According to TASK, a neutral Se vacancy in a sheet of Mg2SeI2 (35-atom cell) has an E_vac − E_CBM of 2.31 eV. At the HISS level, HfAlC2 in P4/mmm shows a near-Fermi-level density of states (DOS, window half-width ≈ 0.2 eV) of 0.487 states/eV per atom and an average vF of 5.092 10⁵ m/s. According to HSE06+D3(BJ), HfSnTe4 in Cmc2_1 has a calculated maximum bandgap in the neighbourhood of the Fermi energy of 0.430 eV and a calculated occupied-unoccupied gap of 0.430 eV. According to HSE06, the HfMo2N3 (10-10) surface in P6_322 (8.7 Å thick layer) (remark: doubtful: the differences between the cells may be largely numerical noise or rounding) has a work function Φ of 3.22 eV. At the SCAN+rVV10 level, the MgB4 (001) surface in Pnma (7.4 Å thick layer) (remark: doubtful: it includes the strain energy of another functional's geometry) shows a surface energy σ of 2.54 J/m^2. At the PBEsol level, the point defect As(Si) in Co2AlSi2 in P-3m1 (1-in-18 replacement) shows a near-Fermi-level density of states (DOS, window half-width ≈ 0.4 eV) of 0.315 states/eV per atom. According to HSE06, the ScHfTi2Sb2 (100) surface in I4mm (9.9 Å thick layer) has a calculated electronic band gap of 0.00 eV. At the PBEsol level, ZnCdMnNbO6 in P1 shows a compression modulus of 139 GPa. At the HSE06 level, a (100)-oriented slab of InAl2P2As (approximately 8 Å thick, indexed in the ordered unit cell, with N on the outermost As sites) shows a calculated electronic band gap of 1.14 eV. At the HSE06+D3 level, Li2TeCl6 in P-31m shows an electron effective mass of 1.07 m0. At the optB88-vdW level, HfZr5Ru4 in P4/mmm (remark: doubtful: it includes the strain energy of another functional's geometry) shows a ΔEf of -0.54 eV/atom. According to r2SCAN, the (100) surface of HfAg3 in P4/nmm (9.6 Å film) has a surface energy σ of 1.45 J/m^2. At the HSE06 level, the point defect F(O) (site 3 of 12) in Sr3LaTa2Fe2O12 in P1 (8.33% F substitution) shows a total spin moment per cell of 8 μB and a largest single-site spin moment (m_max) of 3.571 μB. At the HSE06 level, the (101) surface of Ti5Rh4Pt in P4/mmm (5.7 Å film) shows a work function Φ of 4.04 eV. According to HSE06, Mg6PtGa2 in P-62m (remark: doubtful) has a near-Fermi-level density of states (DOS, window half-width ≈ 0.2 eV) of 0.295 states/eV per atom. According to MACE-MPA-0 (machine-learned potential), Mg8Ga in I4/mmm has a volume per atom of 22.0 Å^3/atom. At the PBE0@PBE level, the (111) surface of vacancy-ordered double perovskite Cs2SnBr6 in Fm-3m (12.5 Å film) shows a calculated electronic band gap of 3.47 eV. According to r2SCAN, the neutral point defect Kr(i) in Sn2GeTe4 in P-1 (35-atom cell, chemical potentials of the pure elements) has a formation enthalpy of 2.47 eV. At the B3LYP level, Bi substituting for Hg in MgHgO2 in R-3m (1 in 13) shows a calculated maximum bandgap in the neighbourhood of the Fermi energy of 1.256 eV, a calculated occupied-unoccupied gap of 1.132 eV, a total spin moment per cell of 1 μB and a largest single-site spin moment (m_max) of 0.100 μB. According to PBEsol+DMFT, VPd3 in Pm-3m (remark: not the ground state) has a largest lasting magnetic moment of any d shell in the paramagnetic regime of 1.636 μB and an instantaneous d-shell moment (maximum over sites) of 2.388 μB. According to HISS, the Mo2GaC MAX phase (10-10) surface in P6_3/mmc (13.1 Å thick layer) (remark: doubtful: it includes the strain energy of another functional's geometry) has a surface energy σ of 2.92 J/m^2. According to PBE0, Ba3Al2Sn3 in P21/m has a calculated occupied-unoccupied gap of 0.000 eV. According to r2SCAN, Au substituting for Al in Mn2CoAl in F-43m (12.5% Au) (remark: doubtful: the run may have ended in a false, metastable or unconverged electronic or spin state) has a total spin moment per cell of 62 μB and a largest single-site spin moment (m_max) of 3.611 μB. According to r2SCAN, the point defect Ni(Co) (site 3 of 3) in RuCo5Al6 in Cmmm (5% Ni substitution) has a lattice constant a of 4.034 Å, a b-axis lattice constant of 12.11 Å, a length of lattice vector c of 5.723 Å, a mean dopant–neighbour distance over the 14 closest atoms of 2.645 Å and a lattice volume change on a per-atom basis of 0.121 %.